At the DFT (PBEsol) level, a N_O center (site 6 of 8) in Zr₂TiGeO₈ in No. 8 (12.5% N substitution) shows a net spin moment of the cell of 1 μB and a largest spin moment on one atom of 0.481 μB.